Task: estimate the r2SCAN result for Se$_{2}$TaTe$_{2}$ (space group Pma2, orthorhombic).
Answer: atomic volume 26.6 Å³/atom

Task: estimate the HSE06 result for intermetallic Co$_{4}$ZnGa$_{3}$ (space group P4/mmm, tetragonal).
Answer: density of electronic states g(E) within roughly 0.2 eV on either side of the Fermi level 0.193 states/eV per atom

Task: estimate the r2SCAN+D3(BJ)-ATM result for neutral H in an interstitial position in ZrTa$_{2}$NbN$_{4}$ (zirconium tantalum niobium nitride) (space group P$\bar{6}$m2, hexagonal) (32-atom cell, from the pure elements).
Answer: defect formation enthalpy ΔH$_{f}$ 0.60 eV

Task: estimate the PET-MAD-S 1.6 (machine-learned potential) result for As-site Mg (next to 3 Pd and 6 Y) in YPdAs (yttrium palladium arsenide) (space group P31m, trigonal) (1 in 9).
Answer: substitutional energy 3.32 eV

Q: What does rMS-RPBEl give for LaMnIn5 (space group P4/mmm)?
A: The density of electronic states g(E) within roughly 0.4 eV on either side of the Fermi level is 0.526 states/eV per atom, the spin polarisation of the electronic states near the Fermi level is -19.35 % and the largest local magnetic moment (spin contribution) is 3.397 μB.

Task: estimate the DD-RSH-CAM result for Se substituting for O in scheelite-type LuVO4 (space group I41/a) (6.25% Se).
Answer: calculated largest energy gap near the Fermi level 3.327 eV and calculated energy gap between occupied and unoccupied states 3.327 eV
In the lab, undoped LuVO4 (I41/amd) shows a band gap of 3.8 eV (single crystal).

Task: estimate the HSE06 result for the (110) surface of Sr4Mg3Ag (space group P4/mmm) (8.6 Å film).
Answer: calculated band gap E$_{g}$ 0.00 eV

Q: What does PBEsol give for the (010) surface of La6RuTe5 (space group C2/m) (13.4 Å film)?
A: The density of electronic states g(E) within roughly 0.2 eV on either side of the Fermi level is 0.829 states/eV per atom.

Task: estimate the HSE12s result for a (100) slab of La$_{4}$Sn$_{2}$O (lanthanum tin oxide) (space group I4/mmm, tetragonal) (9.6 Å film) (remark: doubtful: it includes the strain energy of another functional's geometry).
Answer: γ$_{surf}$ 0.87 J m-2

Q: What does r2SCAN give for intermetallic NiAgCu$_{3}$ (11$\bar{2}$0) (space group R3m, rhombohedral) (7.8 Å film)?
A: The E$_{vac}$ − E$_{F}$ is 4.26 eV.

Q: What does HSE06 give for the neutral In vacancy (site 2 of 5) in As$_{4}$Ga$_{2}$In$_{5}$P$_{3}$ (space group Cm, monoclinic) (42-atom cell)?
A: The calculated energy gap between occupied and unoccupied states is 0.000 eV, the total spin moment per cell is 1 μB and the largest local magnetic moment (spin contribution) is 0.080 μB.

Task: estimate the PBEsol result for Pt-site Ag in PtPd$_{4}$InGe (platinum palladium indium germanide) (space group P4/mmm, tetragonal) (1 in 4).
Answer: density of electronic states g(E) within roughly 0.4 eV on either side of the Fermi level 0.355 states/eV per atom

Q: What does r2SCAN+D3(BJ) give for Y-site Pd in beta-O$_{7}$Si$_{2}$Y$_{2}$ (1 in 6)?
A: The total spin moment per cell is 1 μB and the largest local magnetic moment (spin contribution) is 0.646 μB.

Q: What does PBEsol give for Fe-site Sn in Heusler Fe$_{2}$MnSi (1 in 16)?
A: The density of electronic states g(E) within roughly 0.4 eV on either side of the Fermi level is 0.850 states/eV per atom, the spin polarisation of the electronic states near the Fermi level is 75.74 %, the total spin moment per cell is 26.01 μB and the largest local magnetic moment (spin contribution) is 2.476 μB.

Task: estimate the HSE06+D3 result for HfW2O8 (space group P-3m1).
Answer: calculated smallest direct gap 5.322 eV

Task: estimate the PBEsol result for a (001) surface slab of intermetallic La$_{8}$PdSn$_{2}$ (about 13 Å thick (on the ordered crystal's own axes)).
Answer: E$_{vac}$ − E$_{F}$ 3.05 eV

Task: estimate the PBEsol result for a (001) surface slab of intermetallic TaPt$_{2}$ (about 10 Å thick, with Pd for the outermost Pt).
Answer: calculated band gap E$_{g}$ 0.00 eV

Q: What does HISS give for the (101) surface of Ti2Ag (space group I4/mmm) (5.6 Å film)?
A: The calculated band gap E$_{g}$ is 0.00 eV.

Q: What does PBEsol give for Ge-site Co (site 1 of 2) in Pt$_{2}$Ge (platinum germanide) (space group P31m, trigonal) (1 in 9)?
A: The density of electronic states g(E) within roughly 0.4 eV on either side of the Fermi level is 0.463 states/eV per atom, the spin polarisation of the electronic states near the Fermi level is -25.65 %, the total spin moment per cell is 3.319 μB and the largest local magnetic moment (spin contribution) is 2.003 μB.

Task: estimate the r2SCAN result for As substituting for Ge in Zr3TiVGe3 (space group P-31m) (1 in 12).
Answer: length of lattice vector a 7.827 Å, unit cell dimension c 5.319 Å, average of the 11 shortest interatomic distances from the doping site 2.835 Å and lattice volume change on a per-atom basis -0.116 %

Task: estimate the r2SCAN result for InNOZn (100) (space group Pca2$_{1}$, orthorhombic) (5.9 Å film).
Answer: ionisation energy 5.19 eV

Task: estimate the HSE06 result for a (10$\bar{1}$0) surface slab of intermetallic Ta$_{2}$Fe$_{3}$Co (about 12 Å thick (on the ordered crystal's own axes)).
Answer: density of electronic states g(E) within roughly 0.2 eV on either side of the Fermi level 0.462 states/eV per atom, spin polarisation of the electronic states near the Fermi level 19.75 % and largest local magnetic moment (spin contribution) 3.171 μB

Q: What does PET-OMAD-S+D3(BJ) (machine-learned potential) give for Br$_{3}$IMg$_{4}$Se$_{2}$ (space group Cm, monoclinic)?
A: The formation energy from the elements is -1.52 eV per atom.

Task: estimate the HSE06 result for a (110) surface slab of intermetallic RuIr$_{8}$ (about 12 Å thick ({100} on the underlying cubic axes)).
Answer: E$_{vac}$ − E$_{F}$ 5.67 eV